Crystal, Symmetry, Functional, Remark, Calculated band gap E_g [eV], measured
Sc₃Co₂, C2/m, r2SCAN, -, 0.0, -
LiPF₆ (lithium hexafluorophosphate), R-3, r2SCAN+rVV10, -, 9.3, -
In₂Si₂O₇ (indium pyrosilicate), C2/m, HSE06, -, 4.8, -
LiSr3RuO6, R-3c, HSE06, -, 2.9, -
ullmannite-type IrSbSe, -, HSE06, -, 1.9, -
MgBe₂Te₃, Cc, HSE06, -, 2.8, -
Al₂Si₂O₇, C2/c, HSE06, -, 7.2, -
zinc-blende indium monoarsenide, F-43m, HSE06, -, 0.4, "band gap 0.36 eV (cubic, 300 K)"
KTlSiSe3, C2/m, HSE06, -, 2.5, -
RbZnBi, P6₃/mmc, r2SCAN+rVV10, without spin-orbit coupling, 0.0, -
SnI₂Br₂, C2/c, HSE06, -, 3.0, -
NaSbI₄, P2/c, r2SCAN+rVV10, -, 2.3, -